ordered NaTa0.5Nb0.5O3 in R3m was studied in PBE, where its calculated VBM–CBM gap equals 2.1 eV.

Within PBEsol, gallium(III) arsenide(110) (16.0 Å film) is found to have a nearest-neighbor distance averaged over all atoms of 2.453 Å, a slab thickness between the outermost nuclei of 14.58 Å and a minimum interatomic distance of 2.435 Å.

Within WC, TaNb in Pm-3m (remark: doubtful: it includes the strain energy of another functional's geometry) is found to have an alloy formation energy referenced to the Im-3m phases of tantalum and niobium of -1.269 meV atom⁻¹.

A free-standing 2D crystal of Fe2AsI in P4mm (4 layers) was studied in PBE+rVV10L (remark: doubtful), where its workfunction equals 5.2 eV.

Within PBE0, neutral F in an interstitial position in orthorhombic lanthanum dititanate in Cmc21 (44-atom cell) is found to have a calculated HOMO-LUMO gap of 3.162 eV, a total magnetization of the cell of 1 Bohr magnetons and a maximum site-projected spin moment of 0.556 Bohr magnetons.

ordered AlP0.5As0.5 in P-3m1 was studied in PBE, where its electronic density of states near the Fermi level (within about 0.4 eV) equals 0.195 states/eV per atom.

PtNiCuAl2(11-20) in P3m1 (6.1 Å film) was studied in PBE (remark: doubtful: it includes the strain energy of another functional's geometry), where its surface energy per unit area equals 1.6 J/m^2.

tetragonal perovskite strontium hafnium oxide(100) (5.8 Å film) was studied in PBE, where its electron affinity χ equals 1.8 eV.